Simulation summary

According to transition-state theory on HSE06-D3(BJ)//r2SCAN+rVV10 with a ωB97M-V cluster correction, the reaction O-SiH2(NEt2)* + H2O2 → O-SiH2(OOH)* + HNEt2 (co-reactant's ligand exchange; following O-H* + SiH2(NEt2)2 → O-SiH2(NEt2)* + HNEt2; the grafted Si is bonded to one O of the surface) on α-cristobalite SiO2(101) slab with 4.9 single Si–OH groups per square nanometer of surface (1.63 nm² cell) (remark: r2SCAN+rVV10 missed its lab check on barriers; other bonds change too) has a log10 of the rate of crossing the barrier in s⁻¹ (from the gas at 1 Torr, per free site, 100 °C) of 3.2, a log10 of the rate of crossing the barrier in s⁻¹ (from the gas at 1 Torr, per free site, 200 °C) of 2.8, a log10 of the rate of crossing the barrier in s⁻¹ (from the gas at 1 Torr, per free site, 300 °C) of 2.6, a log10 of the rate of crossing the barrier in s⁻¹ (from the gas at 1 Torr, per free site, 400 °C) of 2.5, a log10 of the rate constant of crossing the barrier in s⁻¹ (from the adsorbed state, 100 °C) of 6.9 and a log10 of the rate constant of crossing the barrier in s⁻¹ (from the adsorbed state, 200 °C) of 8.1.
At the r2SCAN meta-GGA level, cleavage on the (11-20) plane of IrAl3 [P63/mmc] (Na3As-type structure, cut between atomic planes 2.13 Å apart, with Ir and Al outermost on both sides) shows a density of broken bonds of 42.0 per nm² and a longitudinal elastic stiffness along the plane's normal of 272 GPa.
According to RPBE, F diffusion along a Σ9 symmetric tilt grain boundary in bcc W with (221) boundary plane and [1-10] tilt axis (remark: the same calculation in r2SCAN missed its lab check; may depend on the cell's width) has a segregation energy from its most stable site in bulk W (negative if bound) of -3.40 eV.
According to HSE06 hybrid DFT, a Si–C defect pair (Si_{Hf}–C_{O}) in ferroelectric orthorhombic HfO2 (charge +1, spin 1/2, on the O site with 4 Hf at a mean 2.18 Å, about C1 symmetry, nucleus: Hf with 7 O at 2.01 to 2.36 Å, 3.23 Å from the atom with the most spin) (remark: the electron may be partly the host's own; the isotropic part lacks core polarization) has a principal ¹⁷⁷Hf hyperfine value (smallest in size) of 11.5 MHz, a principal ¹⁷⁷Hf hyperfine value (middle in size) of 11.9 MHz and a principal ¹⁷⁷Hf hyperfine value (largest in size) of 17.0 MHz.
At the ωB97M-V/SMD//B3LYP-D4 level, the fourth TS on the aqueous pathway for HF2⁻-induced Si–O bond cleavage in the SiF3–OSi(OH)3 cluster representing SiO2 (2 further explicit waters, etchant at 1 mol/L, associative path; at this point: Si-O breaks) shows a Si-O Wiberg bond order (bond to the leaving group) of 0.04, an intrinsic atomic orbital charge on the central Si of 2.09 e and an intrinsic atomic orbital charge on the leaving O of -0.92 e.
According to PBEsol on HSE06 geometries, a vacancy–Bi defect pair (V_{Si}–Bi_{Si}) in diamond cubic Si (charge 0, spin 1/2, about Cs symmetry, nucleus: Bi with 3 Si at 2.71 Å, part of the defect, 3.35 Å from the atom with the most spin) (remark: the ground state is unsure; may be spin-contaminated) has a net spin on the atom (in its Voronoi cell) of 0.015 electrons.
According to LAK ΔSCF on r2SCAN geometries, an O atom (neighbours In at 2.02 Å (which has 4 O), In at 2.10 Å (5 O), In at 2.12 Å (6 O); 3.16 Å from the defect) at an O vacancy (charge +2; the missing O was bonded to 2 In and 1 Ga; nearest metals Ga at 2.1 Å, In at 2.5 Å, In at 2.7 Å, In at 3.1 Å and In at 3.2 Å) in amorphous indium gallium oxide with an atomic In:Ga ratio of 3:1 (remark: not checked against measurements; a learned potential made the glass; without the cell's charged background, about 0.2 eV higher per unit of positive charge) has a core-level O 1s binding-energy shift (relative to its element's mean in the defect-free film) of -0.38 eV.
According to transition-state theory with Eckart tunneling on PW6B95-D3(BJ)//ωB97X-D3(BJ), the gas-phase ligand exchange Rh(acac)(cod) + AlCl3 → Rh(cod)Cl + Al(acac)Cl2 (acac: acetylacetonate, cod: 1,5-cyclooctadiene) (remark: not checked against measurements; a lower saddle may exist; a far lower saddle may exist; overstated, as the saddle lies below the reactants) has a log10 of the rate constant in cm³ molecule⁻¹ s⁻¹ (100 °C, high-pressure limit) of -10.0, a log10 of the rate constant in cm³ molecule⁻¹ s⁻¹ (200 °C, high-pressure limit) of -11.1, a log10 of the rate constant in cm³ molecule⁻¹ s⁻¹ (300 °C, high-pressure limit) of -11.8 and a log10 of the rate constant in cm³ molecule⁻¹ s⁻¹ (400 °C, high-pressure limit) of -12.4.
At the transition-state theory on rev-vdW-DF2 on r2SCAN+rVV10 geometries level, one NH3 molecule in boron-doped amorphous silica (4 B per 15 Si, Si30B8O72 supercell) (remark: not checked against measurements; the glass is a bond-switching model; may hold only below about 10^-2 Pa; uncertain by an order of magnitude or more; a real film may be far more permeable; in some cells a lower path may be missing) shows a log10 of the permeability in mol/(m s Pa) (dilute gas, 25 °C, median over 5 cells) of -28.4.
According to B3LYP-D4/C-PCM, the third transition state in the aqueous cleavage of the Si-O bond of SiF3-OB(OH)2 (a cluster model of borosilicate glass) by acid hydrolysis with H3O⁺ (3 further explicit waters, etchant at 1 mol/L, associative path; at this point: H transfer) has a magnitude of the imaginary frequency of 577 cm-1.
At the HSE06 on r2SCAN+rVV10 geometries level, BeO, layered hexagonal, buckling suppressed by constraint, Zn dopant on 25% of cation sites (stress-free, one quasi-random Be36Zn12O48 cell) (remark: this method missed its lab check) shows a theoretical band gap (counting any defect levels) of 5.34 eV.
According to r2SCAN+rVV10, the band of the C-H stretch of CH3 bonded to N (mixed with the antisymmetric C-H stretch of CH3 bonded to N; the 2nd highest in wavenumber of 3 such; one mode per cell) at the reacting site after the step O-H* + Hf(NMe2)4 → O-Hf(NMe2)3* + HNMe2 on AlN(10-10), with one OH on each top Al and one H on each top N (0.9 nm² cell) (remark: noisy force constants; the product may have lower forms) has a Cartesian force constant between the bond's two atoms (along the bond) of 27.1 eV/Å² and a share of the named motion in the band of 73 %.